{"formula": "BiSbTeSe2", "case": "sheet", "xc": "PBE", "alloy formation energy referenced to the corresponding BiSbTe3 and BiSbSe3 sheets [meV atom⁻¹]": 21.17}
{"formula": "Bi2Sb2Te5Se", "case": "sheet", "xc": "HSE06", "remark": "doubtful: it includes the strain energy of another functional's geometry", "alloy formation energy referenced to the corresponding BiSbTe3 and BiSbSe3 sheets [meV atom⁻¹]": 4.385}